Simulation summary

crystal	symmetry	case	functional	remark	result
zinc selenide	No. 216	copper on the zinc sublattice at the Se-core 30° Shockley partial dislocation, Burgers vector 1/6⟨112⟩, line along ⟨110⟩, glide plane (111), lowest core structure found, one defect per 16.0 Å of line	DFT-r2SCAN	this method missed its lab check in Si; the core shifts or is rebuilt, so it depends on the defects' spacing; includes the potential of a charged line, which depends on the cell	defect–dislocation binding energy for q = +1, positive for attraction 1.28 eV; defect–dislocation binding energy for q = -1, positive for attraction -0.22 eV
aluminum nitride	No. 186	Ni interstitial at the c-type screw TD, Burgers vector [0001], line along [0001], lowest core structure found, one defect per 10.0 Å of line	HSE06 on r²SCAN geometries	the same calculation in r2SCAN missed its lab check in Si	defect–dislocation interaction energy, attraction counted as positive, Fermi energy 1.8 eV above the valence band edge 4.98 eV; defect–dislocation interaction energy, attraction counted as positive, Fermi energy 3.94 eV above the valence band edge 6.14 eV
carbon	No. 227	silicon replacing carbon at the Shockley partial of 90° character, Burgers vector 1/6⟨112⟩, line along ⟨110⟩, glide plane (111), core structure: glide set, with the double-period reconstruction, one defect per 10.1 Å of line	dielectric-dependent r²SCAN hybrid on r²SCAN geometries	the same calculation in r2SCAN missed its lab check in Si	defect–dislocation binding energy for q = 0, positive for attraction 2.67 eV
silicon	No. 227	interstitial Ti at the perfect screw dislocation, Burgers vector 1/2⟨110⟩, line along ⟨110⟩, core structure: glide set, reconstructed with a double period, one defect per 15.4 Å of line	DFT-r2SCAN	this method missed its lab check	defect–dislocation interaction energy, attraction counted as positive, Fermi energy 0.21 eV above the valence band edge 0.49 eV; defect–dislocation interaction energy, attraction counted as positive, Fermi energy 0.57 eV above the valence band edge 0.75 eV
gallium phosphide	No. 216	Si_P substitutional defect at a 90° Shockley partial with P core, Burgers vector 1/6⟨112⟩, line along ⟨110⟩, glide plane (111), core structure: glide set, with the double-period reconstruction, one defect per 15.4 Å of line	HSE06 on r²SCAN geometries	the same calculation in r2SCAN missed its lab check in Si; includes the potential of a charged line, which depends on the cell	defect–dislocation binding energy for q = -1, positive for attraction 1.26 eV
silicon carbide	No. 216	Sc_Si substitutional defect at a 30° Shockley partial with Si core, Burgers vector 1/6⟨112⟩, line along ⟨110⟩, glide plane (111), core structure: glide set, with its core atoms paired along the line, one defect per 12.3 Å of line	HSE06 on r²SCAN geometries	the same calculation in r2SCAN missed its lab check in Si	defect–dislocation interaction energy, attraction counted as positive, Fermi energy 0.77 eV above the valence band edge 2.48 eV; defect–dislocation interaction energy, attraction counted as positive, Fermi energy 2.23 eV above the valence band edge 1.17 eV
Nb	Im-3m	Al on Nb's site at the 1/2⟨111⟩ edge dislocation, Burgers vector 1/2⟨111⟩, line along ⟨112⟩, glide plane (110), one defect per 8.0 Å of line	DFT-PBEsol	the same calculation in r2SCAN missed its lab check in other metals	binding energy to the dislocation (positive = attractive) 0.28 eV
Au	Fm-3m	Al on Au's site at the 1/2⟨110⟩ 60° dislocation, Burgers vector 1/2⟨110⟩, line along ⟨110⟩, glide plane (111), one defect per 8.7 Å of line	RPBE on PBEsol geometries	the same calculation in r2SCAN missed its lab check in other metals	binding energy to the dislocation (positive = attractive) 0.13 eV